First-principles data

## tetragonal zirconia (space group P4<sub>2</sub>/nmc, #137)
SevenNet-0 (machine-learned potential) results
total energy relative to the CaF₂-type structure: -24.76 meV atom⁻¹

## anatase HfO2 (space group I41/amd)
MS2 results
remark: doubtful: it includes the strain energy of another functional's geometry
total energy relative to the CaF₂-type structure: -50.30 meV atom⁻¹

## hexagonal cobalt disilicide (space group P6/mmm, #191)
r2SCAN results
remark: doubtful: it includes the strain energy of another functional's geometry
total energy relative to the CaF₂-type structure: 868.3 meV atom⁻¹